{"compound": "elementary step Al(CH2CHCH2)Cl2* → AlCl2* + CH2CHCH2* on RhAl(110) with mixed Al/Rh termination", "method": "optB88-vdW//rev-vdW-DF2", "remark": "the same calculation in rev-vdW-DF2 missed its lab check", "activation energy (E_a) relative to the adsorbed reactant state [eV]": 0.31, "E_TS relative to the gas-phase reactant [eV]": -2.16}
{"compound": "the reaction CH3NC* → CH2NC* + H* on Mo(110)", "method": "optB88-vdW//rev-vdW-DF2", "remark": "the same calculation in rev-vdW-DF2 missed its lab check", "activation energy (E_a) relative to the adsorbed reactant state [eV]": 1.02}
{"compound": "gas-phase reaction Co(MeCp)(chd) + H2 → CoH(chd) + MeCpH", "system": "chd: 1,3-cyclohexadiene", "method": "ωB97M-V//PBE0-D3(BJ)", "remark": "not checked against measurements; unsure, as CCSD(T) disagrees", "enthalpy of reaction at 298 K [kJ mol⁻¹]": 184.7, "Δ_rG (298 K, 1 bar) [kJ mol⁻¹]": 156, "Δ_rG (500 K, 1 bar) [kJ mol⁻¹]": 136, "Δ_rG (700 K, 1 bar) [kJ mol⁻¹]": 118}
{"compound": "elementary step MoCl2* + * → MoCl* + Cl* on Mo3Si(110) with Si termination", "method": "harmonic transition-state theory on rev-vdW-DF2", "remark": "this method missed its lab check on barriers", "log10 k_fwd (s⁻¹) at 200 °C": 9.5, "log10 k_fwd (s⁻¹) at 300 °C": 10.2, "log10 k_fwd (s⁻¹) at 400 °C": 10.6, "log10 of the site-normalized backward rate constant in s⁻¹ at unit coverages, 300 °C": 11.3}